Calculated properties

YMoGe (space group #129); WC (remark: doubtful: it includes the strain energy of another functional's geometry); energy of formation: -0.56 eV per atom
Sc2C (space group R-3m); HSE06 (remark: doubtful: it includes the strain energy of another functional's geometry); energy of formation: -0.63 eV per atom
MnZnSi (space group I4/mmm); PET-OMat-S (machine-learned potential); energy of formation: -0.09 eV per atom
BaCa$_2$Pb$_3$S$_6$ (space group #12); MACE-MPA-0+D3(BJ) (machine-learned potential); energy of formation: -1.43 eV per atom
Hf$_2$CrRh (space group #123); r2SCAN; energy of formation: -0.44 eV per atom
AgAlSnTe$_2$S$_2$ (space group #5); BEEF-vdW; energy of formation: -0.44 eV per atom
Sc$_5$YN$_6$ (space group #10); LAK (remark: doubtful: it includes the strain energy of another functional's geometry); energy of formation: -2.03 eV per atom
GeSi5C6 (space group C222); PBEsol; energy of formation: -0.16 eV per atom
ordered YTe$_{0.5}$S$_{0.5}$ (space group #166); MS0; energy of formation: -1.78 eV per atom
Ag$_2$CdSnTe$_4$ (space group #121); PBEsol; energy of formation: -0.15 eV per atom
SiC$_3$O$_8$ (space group #5); HSE06 (remark: doubtful: it includes the strain energy of another functional's geometry); energy of formation: -1.37 eV per atom
Sc$_2$ZrAg$_3$ (space group #123); LDA; energy of formation: -0.22 eV per atom
AlSb (space group P63/mmc); PBEsol; energy of formation: 0.01 eV per atom [observed: AlSb (zincblende, F-43m): formation enthalpy -50.2 kJ/mol (300 K)]
ordered Pb$_2$CdSe$_{1.5}$Te$_{1.5}$ (space group #8); PBEsol; energy of formation: -0.40 eV per atom
W$_5$Au (space group #65); PBEsol+SOC (remark: doubtful: it includes the strain energy of another functional's geometry); energy of formation: 0.27 eV per atom
Ta5Fe (space group P4/mmm); RPA@PBEsol (remark: doubtful: it includes the strain energy of another functional's geometry); energy of formation: -0.04 eV per atom
In3PAsSb (space group Imm2); r2SCAN; energy of formation: -0.30 eV per atom
TiNb$_2$Ta$_2$N$_5$ (space group #156); LDA (remark: doubtful: it includes the strain energy of another functional's geometry); energy of formation: -1.63 eV per atom
GaAl$_2$P$_3$ (space group #21); MS2 (remark: doubtful: it includes the strain energy of another functional's geometry); energy of formation: -0.65 eV per atom
V$_2$PdN (space group #194); HSE06 (remark: doubtful: it includes the strain energy of another functional's geometry); energy of formation: -0.80 eV per atom
Lu3Ag2Al (space group P-3m1); PET-OMAD-S (machine-learned potential); energy of formation: -0.38 eV per atom
ordered LiCuSe$_{0.5}$Te$_{0.5}$ (space group #187); r2SCAN; energy of formation: -0.61 eV per atom
Zn$_6$S$_2$Te$_3$Se (space group #1); HSE06; energy of formation: -0.73 eV per atom
Ta$_2$Pt (space group #140); HSE06 (remark: doubtful: it includes the strain energy of another functional's geometry); energy of formation: -0.55 eV per atom
RbAu2PS4 (space group I222); PBEsol; energy of formation: -0.45 eV per atom
Au$_4$SrAs$_2$ (space group #166); PBEsol; energy of formation: -0.31 eV per atom
Ba$_2$LuWO$_6$ (space group #12); PBEsol; energy of formation: -2.97 eV per atom
TiTa$_2$VC$_2$ (space group #6); r2SCAN; energy of formation: -0.69 eV per atom
Ca4Mg4Sn3Ge (space group I4mm); PBEsol; energy of formation: -0.57 eV per atom
LiTl (space group Pm-3m); LDA; energy of formation: -0.31 eV per atom [observed: formation enthalpy -53.6 kJ/mol, or -0.278 eV/atom (β-brass type, 298 K)]
Hf$_2$CuAl (space group #47); r2SCAN+SOC; energy of formation: -0.20 eV per atom
Sr$_2$Si$_3$Al (space group #187); LDA; energy of formation: -0.43 eV per atom